Simulation summary

BaGe2O5 (P21/c) by r²SCANh → volume per atom 14.1 Å³/atom
Dy2Fe3Ni (R-3m), wavelength: 633, thickness: 10 by r²SCAN, from the optical spectrum → Drude plasma frequency 3.49 eV
YCBr (C2/m) by rev-vdW-DF2 → theoretical density 4.69 g/cm^3, E_hull (compound itself excluded from the hull) -9 meV per atom, DOS at the Fermi level 0.27 per eV per atom
cubic ordered Cd₀.₂₅Zn₀.₇₅Se (P4̄3m, #215) by r²SCAN → heat of formation -0.81 eV atom⁻¹